Calculated properties

When rhombohedral Hf2Ge2TiO10 (space group R3m) is calculated with DFT (r2SCAN), the ΔHf is -2.6 eV atom⁻¹.